Calculated properties

compound; system; functional; remark; result
gaseous Nb(NH2)3; name: triamidoniobium; binary-encounter-Bethe (BEB) theory on Hartree-Fock orbitals with an ωB97M-V threshold; "not checked against measurements; Hartree-Fock's electronic state may differ from DFT's"; "total electron-impact ionization cross section at 50 eV 12.6 Å²; total electron-impact ionization cross section at 70 eV 13.3 Å²; total electron-impact ionization cross section at 100 eV 12.9 Å²; total electron-impact ionization cross section at 200 eV 10.3 Å²; total electron-impact ionization cross section at 500 eV 6.11 Å²; total electron-impact ionization cross section at 1000 eV 3.71 Å²"
amorphous In-Zn oxide (In:Zn = 1:5); "Zn atom (neighbours O at 1.90, 1.90 and 1.92 Å; nearest metal Zn at 2.91 Å; 2.17 Å from the defect) at an O vacancy (charge +2; the missing O was bonded to 2 In and 2 Zn; nearest metals In at 1.8 Å, Zn at 2.2 Å, Zn at 2.5 Å, In at 2.9 Å and Zn at 3.2 Å)"; r2SCAN; "not checked against measurements; a learned potential made the glass; without the cell's charged background, about 0.2 eV higher per unit of positive charge; with the core hole its sign may differ"; "initial-state Zn 1s binding-energy shift (relative to its element's mean in the defect-free film) 1.05 eV; initial-state Zn 1s binding-energy shift (relative to the same atom without the defect) 1.03 eV"